| formula | symmetry | system | method | N(E) within ~0.4 eV of E$_{F}$ [states/eV per atom] |
|---|---|---|---|---|
| C1 Nb1 Sn1 Ti1 | P$\bar{3}$m1 | Ti$_{Nb}^{0}$, 32-atom cell | DFT (r2SCAN) | 0.483 |